Calculated properties

[010]-tilt symmetric (307) grain boundary in WSi₂ (C11b structure) | DFT-r2SCAN | minimum Si-Si internuclear distance 2.29 Å | smallest distance between an silicon atom and any tungsten atom 2.40 Å | minimum W-W internuclear distance 3.03 Å
Σ3 [1-10] asymmetric tilt CSL boundary joining the (110) and (114) planes in diamond-cubic silicon | DFT-r2SCAN (remark: may depend on the cell's size) | distance of closest approach between Si atoms 2.30 Å
(021) twin boundary of C54-structured TiSi₂, in the a<b<c setting | DFT-r2SCAN | minimum Si-Si internuclear distance 2.33 Å | smallest distance between an silicon atom and any titanium atom 2.42 Å | minimum Ti-Ti internuclear distance 3.03 Å